Calculated properties

Calculations on lithium vanadium disulfide (LiVS2) in R3m, no. 160 (temperature: 300) with GGA-PBEsol yield a largest principal value of the PBEsol BTE lattice thermal conductivity tensor at 300 K of 17.12 W/(m K), an average lattice thermal conductivity of the isotopically pure crystal at 300 K (BTE, PBEsol) of 12.85 W/(m K), a relative contribution of four-phonon processes to the scattering of heat-carrying modes at 300 K, from the Boltzmann transport equation with the PBEsol functional of 10.1 %, a Λ50 (PBEsol phonon BTE, 300 K) of 22.0 nm, a phonon thermal conductivity in the a direction at 300 K from the BTE with PBEsol force constants of 17.12 W/(m K) and a PBEsol phonon thermal conductivity in the b direction at 300 K from Boltzmann transport theory of 17.12 W/(m K).